DFT results

crystal, space group, functional, theoretical lowest direct bandgap [eV]
Cl4CsK2Tl, "P2/m, No. 10", r2SCAN+SOC, 4.294